Simulation summary

crystal & symmetry & method & total magnetic moment per atom [Bohr magnetons per atom] \\
\hline
Sc6Os6Ga16Sn & Fm-3m & r2SCAN & 0.0 \\